Computed values

formula & space group & theory & computed smallest direct gap [eV] & computed band-gap energy (incl. SOC) [eV] & computed min. direct gap (incl. SOC) [eV] \\
\hline
TaBi$_{2}$AgO$_{6}$ & P2$_{1}$/c, No. 14 & DFT-HSE06 & 3.72 & 3.03 & 3.54 \\
AgBi3O6 & P21/c & DFT-HSE06 & 2.31 & 2.17 & 2.24 \\